Simulation summary

| crystal | symmetry | functional | result |
|---|---|---|---|
| AlTe | P-6m2 | r2SCAN+rVV10 | average Bader charge of Te -1.34 e |
| monoclinic Ba₂Sn₃O₈ | C2/m | hybrid DFT (HSE06) | theoretical smallest direct gap 4.40 eV; theoretical Eg^SOC 3.87 eV; theoretical minimum direct band gap with spin-orbit coupling 4.39 eV |
| La3RuAg | P-1 | DFT (r2SCAN) | electron occupation of the 5d subshell per lanthanum atom 2.2; barycentre of the filled part of the La 5d band referenced to the Fermi energy -1.62 eV; electron occupation of the 4f subshell per lanthanum atom 0.2; barycentre of the filled part of the La 4f band referenced to the Fermi energy -1.64 eV; electron occupation of the 4d subshell per ruthenium atom 7.3; barycentre of the filled part of the Ru 4d band referenced to the Fermi energy -2.18 eV |
| SnF4 | P21/c | r2SCAN+rVV10 | average Bader charge of Sn 2.84 e; average Bader charge of F -0.71 e |
| orthorhombic Pd₃Au₂Ge | Cmmm | hybrid DFT (HSE06) | theoretical band gap 0.00 eV |
| monoclinic Ba₂SrAl₂As₄ | C2/m | hybrid DFT (HSE06) | theoretical band gap 0.76 eV |
| L11 CoPt | - | DFT (r2SCAN) | avg. Bader vol. (Co) 10.7 Å³; avg. Bader vol. (Pt) 16.0 Å³ |
| orthorhombic Zr₅Si | Cmmm | DFT (r2SCAN) | electron occupation of the 4d subshell per zirconium atom 3.1; barycentre of the filled part of the Zr 4d band referenced to the Fermi energy -1.46 eV; electron occupation of the 3p subshell per silicon atom 3.0; barycentre of the filled part of the Si 3p band referenced to the Fermi energy -3.09 eV |